Computed values

formula; symmetry; system; functional; remark; result; measured
15R-zinc sulfide; -; [1-100] axis strained uniaxially by -4.5%; r²SCAN; -; calculated E_g (direct) 2.623 eV; unstrained ZnS (sphalerite, F-43m): band gap 3.6 eV
Pt2RhAuZn2 intermetallic; I4/mmm; -; PET-OMAD-S (machine-learned potential); -; ΔE_f -0.3 eV/atom; -
barium yttrium potassium sulfide (Ba2YK5S6); C2/m; -; r²SCAN; -; mean atomic volume 35 Å³/atom; -
hafnium titanium oxide (Hf2Ti2O); P4/mmm; +2% strain along the [110] axis, no transverse cell relaxation; MGGAC; -; near-Fermi-level density of states (DOS, window half-width ≈ 0.2 eV) 0.632 states/eV per atom; -
sodium tantalum selenide (Na3TaSe4); I-42m; -; vdW-DF-cx; -; ΔE_f -1.0 eV/atom; -
InGeSb2; R-3m; at the lattice parameters of InSnSb2; PBEsol; -; lowest q = 0 optical phonon frequency ν_opt (minus sign if imaginary) 66.10 cm⁻¹; -
Au2InSn7 intermetallic; P1; -; r²SCAN; -; mean atomic volume 25 Å³/atom; -
hafnium titanium platinum antimonide (HfTi2Pt4Sb4); I-42m; -; r²SCAN; without LO-TO splitting; ω_max(Γ) 264 cm⁻¹; -
Sr2Mn2OTe2F2; I4/mmm; [110] axis strained uniaxially by -0.5%; PBEsol; -; "maximum atom-resolved spin moment 3.763 μB; E_strain 0.145 meV/atom; uniaxial tensile stress (negative in compression) -0.418 GPa"; -
AgLi2LaP2; P-3m1; +3% uniaxial strain along [0001], other dimensions held; r²SCAN+SOC; -; calculated E_g (direct) 0.764 eV; -
Bi2Te3-type indium(III) telluride; -; [11-20] axis strained uniaxially by +4.5%; TM; -; calculated band gap E_g 0.0 eV; unstrained In2Te3 (F-43m): band gap 1.2 eV
Cs2SnBrCl3I2; Fmm2; -; r²SCAN; -; "lattice constant a 10.55 Å; length of lattice vector b 11.29 Å; lattice constant c 11.42 Å; mass density 4.024 g/cc; mean nearest-neighbour distance 2.885 Å; distance from cesium to the closest atom in its first coordination shell 3.871 Å"; -
ZnCd5S4Te2; P1; -; MACE-MPA-0 (machine-learned potential); -; ΔE_f -0.6 eV/atom; -
hafnium zirconium arsenide (Hf2Zr2As); P-3m1; -; HSE06; -; ΔE_f -0.4 eV/atom; -
CdAg intermetallic; I4_1/amd; -; r²SCAN; -; "mass density 9.770 g/cc; mean nearest-neighbour distance 2.949 Å; lattice constant a 4.170 Å; lattice constant c 8.613 Å; average distance from the Cd site to its 12 nearest neighbors 2.981 Å"; -
SiSn; P3m1; +2.4% biaxial strain in the (10-10) plane; vdW-DF-cx; -; near-Fermi-level density of states (DOS, window half-width ≈ 0.2 eV) 0.189 states/eV per atom; -
GaB3Sb2As2; Cm; [010] axis strained uniaxially by -1%; HSE06; -; calculated E_g (direct) 0.613 eV; -
zirconium titanium arsenide (ZrTiAs); I4/mmm; pressurized to 5 GPa; PBEsol; -; mean atomic volume 17 Å³/atom; -
ordered In0.2Ga0.2Al0.6As; R3m; -; PBEsol; -; compression modulus 68 GPa; -
SbAsS2F2; Pmn2_1; -; SevenNet-l3i5+D3(BJ) (machine-learned potential); "doubtful: it relaxed to a cell whose proportions differ from the given one's by over 8%; without LO-TO splitting"; ω_max(Γ) 386 cm⁻¹; -
ordered Sn1.5GeSi0.5N4; R3m; -; LDA; -; mean atomic volume 11 Å³/atom; -
Cu2B2S3Se; C2; -1% biaxial strain in the (001) plane; PBEsol; -; ε_s 10; -
Co3Ni2 intermetallic; C2/m; -; r²SCAN; -; ΔE_f 0.0 eV/atom; -
ordered Mg0.5Cd0.5S; I-42d; -; PBEsol; -; ε_s 8; -